Calculated properties

a-InGaZnO4 model prepared by cooling at 3 K/ps, O atom (bonded to 2 In, 1 Ga and 1 Zn; 2.83 Å from the defect) at an O vacancy holding one H (charge +1; as H on metal; the missing O was bonded to 1 In and 2 Ga; nearest metals Ga at 1.5 Å, Ga at 2.0 Å, In at 2.5 Å, In at 3.2 Å and Ga at 3.6 Å)
functional: LAK on r²SCAN geometries
remark: such values missed their lab check; a learned potential made the glass; includes a lasting rearrangement of the glass; the sign means little, as η is near 1
C_Q (e²qQ/h) of ¹⁷O: 2.31 MHz

amorphous mixed oxide of indium, gallium and zinc in the atomic proportions 2:1:1, O atom (neighbours In at 2.05 Å (which has 5 O), In at 2.15 Å (5 O), Zn at 2.20 Å (4 O), In at 2.23 Å (6 O); 2.61 Å from the defect) at interstitial H (charge -1; as H on metal; nearest metals Zn at 1.7 Å, In at 1.9 Å, In at 2.6 Å, Zn at 2.7 Å and In at 3.0 Å)
functional: LAK on r²SCAN geometries
remark: such values missed their lab check; a learned potential made the glass; usually not the lowest form at this charge
C_Q (e²qQ/h) of ¹⁷O: 3.04 MHz
asymmetry parameter η of the electric field gradient tensor: 0.73

amorphous mixed oxide of indium, gallium and zinc in the atomic proportions 1:1:4, O atom (bonded to 2 In and 1 Zn; 2.79 Å from the defect) at interstitial H (charge -1; as a hydroxyl; nearest metals Zn at 2.5 Å, Zn at 2.6 Å, In at 2.7 Å, In at 2.8 Å and Zn at 2.9 Å)
functional: HSE06 on r²SCAN geometries
remark: such values missed their lab check; a learned potential made the glass; it may ionize in a larger cell; metals trap two of the electrons, and in HSE06 such forms are almost never as stable as charge +1
C_Q (e²qQ/h) of ¹⁷O: 3.88 MHz